Computed values

HSE06 gives rubidium lead iodide in I4/mcm (in the unit cell of CsPbI3) a calculated band gap of 2.2 eV.